DFT results

According to GGA-PBEsol, Cu$_{7}$Ni$_{2}$ in #71 has an electronic density of states near the Fermi level (within about 0.2 eV) of 0.668 states/eV per atom.

According to optB88-vdW, C$_{6}$H$_{10}$Br$_{2}$N$_{2}$Pt in #14 (at 4 GPa) (remark: doubtful) has a m$_{e}$* of 5.73 mₑ.

At the PET-OMAD-S (machine-learned potential) level, PtBaSi$_{3}$ in #107 (-4.5% biaxial strain in the (001) plane) shows a cell volume per atom of 18 Å³/atom.

According to PET-OMat-S (machine-learned potential), Fe$_{4}$MoV$_{5}$ in #123 has a bulk elastic modulus of 198 GPa.

According to r2SCAN+SOC, CuNb$_{6}$AsP in #174 (+2.4% biaxial strain in the (0001) plane) has a cell volume per atom of 17 Å³/atom.

At the GGA-PBEsol level, FeGe2MnZr in I-4m2, #119 (at p = 6 GPa) shows a unit cell dimension a of 3.706 angstrom, a lattice parameter c of 10.44 angstrom, a D$_{calc}$ of 8.041 g/cm3, an average distance from each atom to its closest neighbor of 2.441 angstrom, a shortest Mn–neighbor distance in the first coordination shell of 2.331 angstrom and a distance from Mn to its farthest first-shell neighbor of 2.621 angstrom.

According to TM, Au$_{2}$Ni$_{6}$La$_{4}$SiGe$_{7}$ in #121 (+2% biaxial strain in the (001) plane) has an electronic density of states near the Fermi level (within about 0.4 eV) of 0.567 states/eV per atom.

At the r2SCAN+rVV10 level, CaMnCl4 in P2/m shows an isotropic shear modulus μ (Hill approximation) of 11.74 GPa, an E$_{VRH}$ of 29.80 GPa, a largest local spin magnetic moment μ$_{spin}$ of 4.538 Bohr magnetons and a Voigt-Reuss-Hill Poisson ratio ν$_{VRH}$ of 0.269.

According to SevenNet-l3i5 (machine-learned potential), Al$_{2}$PdF$_{5}$ in #123 has a cell volume per atom of 17 Å³/atom.

At the MACE-MPA-0 (machine-learned potential) level, Ga4SiC4 in P63mc (+1.5% biaxial strain in the (0001) plane) shows a cell volume per atom of 12 Å³/atom.

According to HSE, Zn$_{5}$MgS$_{6}$ in #21 (-2% uniaxial strain along [001]) has a calculated smallest direct gap of 3.494 eV, a directionally averaged hole effective mass (harmonic mean) of 0.498 mₑ and a median energy of optical transitions of 7.620 eV.

As measured, unstrained FeNi3 (Cu3Au type, Pm-3m) has a saturation moment per atom of 1.2 μB (0 K, ordered state). At the rMS-RPBEl level, L12 FeNi$_{3}$ in #221 (+4.5% biaxial strain in the (111) plane, other dimensions held) shows a magnetic moment per atom of 1.3 μB/atom.

According to HSE, WNb3S7Te in Pm (+2.4% biaxial strain in the (001) plane) has an electronic density of states near the Fermi level (within about 0.4 eV) of 0.367 states/eV per atom.

At the r2SCAN+D3(BJ) level, C$_{4}$H$_{5}$N$_{3}$O$_{5}$ in #2 (-3.6% biaxial strain in the (001) plane, other dimensions held) (remark: doubtful) shows a directionally averaged hole effective mass (harmonic mean) of 3.720 mₑ.

At the SOGGA level, GaHg$_{2}$NaS$_{4}$ in #121 (+0.75% biaxial strain in the (001) plane) shows a cell volume per atom of 24 Å³/atom.

According to HSE, Ti$_{2}$CuTe$_{4}$ in #12 has a calculated band gap E$_{g}$ of 0.0 eV.